DFT results

## hexagonal SrNiO3 (space group P63/mmc), at 6 GPa
G0W0+BSE results
optical transition energy (median): 6.462 eV

## monoclinic MgLi2SiS4 (space group C2)
DFT-PBEsol results
optical transition energy (median): 6.967 eV
E − E(I-42m ordering): -8.018 meV/atom

## tetragonal Sr2ZrO2Se2 (space group I4/mmm), on the lattice of Sr2ZrO2S2
DFT-PBEsol results
optical transition energy (median): 5.719 eV

## rhombohedral Tl6WO12 (space group R-3), +2.25% shear strain between [11-20] and [0001]
DFT (r2SCAN) results
optical transition energy (median): 4.626 eV
E_strain: 1.059 meV/atom
τ_shear: 1.099 GPa